DFT results

| crystal | space group | system | method | remark | result |
|---|---|---|---|---|---|
| SnVS2Se2 | Pm | - | BEEF-vdW | - | density of states within about 0.4 eV of the Fermi level 0.537 states/eV per atom; spin polarisation near the Fermi level 49.28 %; largest spin moment on one atom 0.998 μB |
| Pd9SrBa2 | C2/m | - | r²SCAN+SOC | - | density of states within about 0.4 eV of the Fermi level 0.646 states/eV per atom |
| NiPd2Sc | P4/mmm | neutral Ni vacancy defect, calculated in a cell of 32 atoms | DFT (r2SCAN) | - | density of states within about 0.4 eV of the Fermi level 0.656 states/eV per atom; spin polarisation near the Fermi level -42.63 %; largest spin moment on one atom 0.463 μB |
| Pt2IrMn | P4/mmm | neutral Mn-on-Pt antisite defect, calculated in a cell of 32 atoms | DFT (r2SCAN) | - | density of states within about 0.4 eV of the Fermi level 0.747 states/eV per atom; spin polarisation near the Fermi level 5.90 %; net spin moment of the cell 2.963 μB; largest spin moment on one atom 3.998 μB |
| NbSi7C8 | P-4m2 | - | DFT (r2SCAN) | - | density of states within about 0.4 eV of the Fermi level 0.264 states/eV per atom |
| Hf4SbAs2P | P-6m2 | Sn-on-Sb substitution, 1-in-4 replacement | r²SCAN+D3(BJ)+SOC | - | density of states within about 0.4 eV of the Fermi level 0.293 states/eV per atom |
| RuNb4 | C2/m | - | r²SCAN+D3(BJ) | - | density of states within about 0.4 eV of the Fermi level 0.647 states/eV per atom |
| Sc2Ge3Te6 | Cm | As-on-Te substitution (site 3 of 6), 1-in-18 replacement | DFT (LDA) | - | density of states within about 0.4 eV of the Fermi level 0.190 states/eV per atom |
| L12 SnPt3 | - | Ag-on-Sn substitution, 1-in-8 replacement | DFT-PBEsol | - | density of states within about 0.4 eV of the Fermi level 0.483 states/eV per atom |
| Au3Pd4Ti | I4/mmm | - | HSE03 | - | density of states within about 0.4 eV of the Fermi level 0.411 states/eV per atom |
| NiTi4Zr3Si8 | Pm | neutral Ni interstitial, calculated in a cell of 32 atoms | hybrid DFT (HSE06) | doubtful: the average over energy may be far from the value at the Fermi level itself, and can even change the other way | density of states within about 0.4 eV of the Fermi level 0.319 states/eV per atom |
| Pd2Ca2Sr | P4/mbm | Au-on-Pd substitution, 1-in-12 replacement | r²SCAN+rVV10 | - | density of states within about 0.4 eV of the Fermi level 0.419 states/eV per atom |